DFT results

LAK on r2SCAN geometries run on a-In–Ga–Zn–O with cation ratio In:Ga:Zn = 4:1:1, O atom (bonded to 2 In and 2 Ga; 3.00 Å from the defect) at an O vacancy holding one H (charge +1; as H on metal; the missing O was bonded to 2 In and 2 Ga; nearest metals Ga at 1.8 Å, Ga at 2.0 Å, In at 2.3 Å, In at 2.4 Å and Ga at 3.4 Å) (remark: such values missed their lab check; a learned potential made the glass) finished: ¹⁷O NMR quadrupolar coupling parameter C_Q = 1.53 MHz
HSE06 on r2SCAN geometries run on low-density amorphous structure of InGaZnO4 at 4.75 grams per cubic centimetre, O atom (bonded to 3 In; 3.95 Å from the defect) at interstitial H (charge -1; as a hydroxyl; nearest metals Ga at 2.5 Å, Zn at 2.5 Å, Ga at 2.9 Å, Zn at 2.9 Å and Zn at 3.2 Å) (remark: such values missed their lab check; a learned potential made the glass; metals trap two of the electrons, and in HSE06 such forms are almost never as stable as charge +1; includes a lasting rearrangement of the glass) finished: ¹⁷O NMR quadrupolar coupling parameter C_Q = -5.33 MHz
LAK on r2SCAN geometries run on non-crystalline Ga2O3, O atom (bonded to 3 Ga; 3.30 Å from the defect) at an O vacancy (charge 0; the missing O was bonded to 3 Ga; nearest metals Ga at 1.2 Å, Ga at 1.9 Å, Ga at 2.5 Å, Ga at 3.3 Å and Ga at 3.4 Å) (remark: such values missed their lab check; a learned potential made the glass; includes a lasting rearrangement of the glass) finished: ¹⁷O NMR quadrupolar coupling parameter C_Q = 5.17 MHz
LAK on r2SCAN geometries run on amorphous In-Ga-Zn oxide (In:Ga:Zn = 2:1:3), O atom (bonded to 1 Ga and 3 Zn; 2.93 Å from the defect) at interstitial H (charge -1; as a hydroxyl; nearest metals Zn at 2.5 Å, Zn at 2.6 Å, In at 2.7 Å, In at 2.9 Å and Zn at 2.9 Å) (remark: such values missed their lab check; a learned potential made the glass; it may ionize in a larger cell; metals trap two of the electrons, and in HSE06 such forms are almost never as stable as charge +1; the sign means little, as η is near 1) finished: ¹⁷O NMR quadrupolar coupling parameter C_Q = 4.52 MHz